At the DFT-r2SCAN level, Mg$_3$Y$_6$Cu$_2$Ni (space group Cmmm) (ε$_{biax}$ = +0.5% in the (010) plane) shows an a-axis length of 4.944 Å, a unit-cell edge length b of 14.68 Å, a unit cell dimension c of 8.019 Å, a volumetric mass density of 4.519 g/cm³, a mean nearest-neighbour distance of 3.047 Å and a minimum distance from Ni to its nearest neighbors of 2.918 Å.
According to DFT-HSE06, Cd$_5$SSe$_3$Te (space group R3m) has an a-axis length of 4.364 Å, a unit cell dimension c of 53.56 Å, a volumetric mass density of 5.406 g/cm³, a mean nearest-neighbour distance of 2.645 Å, a minimum distance from Cd to its nearest neighbors of 2.540 Å and a longest Cd–neighbour distance in the first coordination sphere of 2.831 Å.